DFT results

Be2Ge2AsP3 (C2) by HSE06 + SOC → intrinsic S at 900 K 82 μV/K
HgIr$_2$S$_4$ (#227) by r2SCAN → root-mean-square displacement of Hg along one axis at 0 K 0.038 angstrom, root-mean-square displacement of Ir along one axis at 0 K 0.027 angstrom, root-mean-square displacement of S along one axis at 0 K 0.043 angstrom
CaN$_6$ (#70), CB electrons by HSE06 + SOC → maximum PF/τ at 300 K with a Seebeck coefficient of at least 100 μV/K in magnitude 4.5 ×10¹⁰ W/(m K² s), maximum PF/τ at 600 K with a Seebeck coefficient of at least 100 μV/K in magnitude 16 ×10¹⁰ W/(m K² s)
FeTe6O13 (P-1) by r²SCAN+U → E$_{form}$ -1.21 eV per atom
C$_4$H$_4$O$_4$ (#7) by r²SCAN+rVV10 → highest lattice vibrational frequency 3172 1/cm, highest LO phonon frequency at Γ 3172 1/cm, average phonon frequency 1020 1/cm, Debye temperature from the mean phonon frequency 1958 K, largest phonon DOS gap 788 1/cm, vibrational zero-point energy 189.8 meV per atom
Be$_4$CdTe$_5$ (#119) by r²SCAN+rVV10 → first-neighbor distance r(Be–Te) 2.45 angstrom, first-neighbor distance r(Cd–Te) 2.78 angstrom
hP12-B$_2$W (#194) by r2SCAN → root-mean-square displacement of W along one axis at 298 K 0.043 angstrom, root-mean-square displacement of B along one axis at 298 K 0.058 angstrom
Pt5InP (P4/mmm), holes by r²SCAN + SOC (remark: The undoped crystal's own electrons and holes change the coefficient by 10 μV/K or more up to 10²⁰ per cm³ at 300 K, up to 10²¹ at 600 K and up to 10²¹ at 900 K, and the second set's often at heavier doping and lower temperature too. Those values, of which some even have their sign reversed, hang on the overlap, and on giving electrons and holes the same relaxation time. r2SCAN can close a real gap. HSE06 gives these bands no gap) → Seebeck coefficient at 300 K and a carrier concentration of 1e+18 cm⁻³ 0 μV/K, Seebeck coefficient at 300 K and a carrier concentration of 1e+19 cm⁻³ 0 μV/K, Seebeck coefficient at 300 K and a carrier concentration of 1e+20 cm⁻³ 0 μV/K, Seebeck coefficient at 300 K and a carrier concentration of 1e+21 cm⁻³ 3 μV/K